1. Hf4N2AsTe (P-6m2): HSEsol average DOS within approximately ±0.2 eV of the Fermi level 0.323 states/eV per atom
2. hexagonal MgB2, strained +4.5% in shear between [1-100] and [11-20]: WC average DOS within approximately ±0.2 eV of the Fermi level 0.232 states/eV per atom, average Fermi velocity 8.406 10⁵ m/s, strain energy per atom 10.77 meV per atom, shearing stress 7.790 GPa
3. HfTiMnPd (P4mm): LDA average DOS within approximately ±0.2 eV of the Fermi level 0.711 states/eV per atom, average Fermi velocity 3.839 10⁵ m/s
4. TaIrRhIn (I-4m2): WC average DOS within approximately ±0.2 eV of the Fermi level 0.454 states/eV per atom, average Fermi velocity 2.832 10⁵ m/s
5. WCuAl4 (I4/mmm): LDA average DOS within approximately ±0.2 eV of the Fermi level 0.147 states/eV per atom
6. Nd3PbN (Pm-3m): LDA+U average DOS within approximately ±0.2 eV of the Fermi level 0.584 states/eV per atom, degree of spin polarisation around EF 28.79 %, maximum local spin moment 2.949 μ_B
7. CaNi3ZnAl (P2/m): PBEsol average DOS within approximately ±0.2 eV of the Fermi level 0.564 states/eV per atom, VRH shear modulus G 59.05 GPa, Young's modulus (Voigt–Reuss–Hill average) 151.1 GPa, direction-averaged ωp 4.577 eV, direction-averaged ρλ 11.61 10⁻¹⁶ Ω m², Poisson's ratio (Hill) 0.280
8. Cu2GeTe3 (Imm2), -2.25% [001] uniaxial strain, lateral dimensions fixed: PBEsol average DOS within approximately ±0.2 eV of the Fermi level 0.172 states/eV per atom, strain energy per atom 3.173 meV per atom, uniaxial tensile stress (negative in compression) -1.747 GPa
9. Ta5Fe (P4/mmm), +2.4% biaxial strain in the (100) plane: mBEEF average DOS within approximately ±0.2 eV of the Fermi level 0.935 states/eV per atom, degree of spin polarisation around EF 8.82 %, maximum local spin moment 1.666 μ_B
10. NbTaW2Si2 (Fmm2), lattice parameters set to HfTaW2Si2 values: PBEsol average DOS within approximately ±0.2 eV of the Fermi level 0.777 states/eV per atom
11. BaVNiAs2 (I-4m2): LDA average DOS within approximately ±0.2 eV of the Fermi level 0.531 states/eV per atom, degree of spin polarisation around EF 63.01 %, maximum local spin moment 1.027 μ_B
12. AgTeF6 (Fm-3m), +0.8% equibiaxial strain in (111): vdW-DF-cx average DOS within approximately ±0.2 eV of the Fermi level 0.165 states/eV per atom, strain energy per atom 0.134 meV per atom, mean biaxial stress (tension positive) 0.147 GPa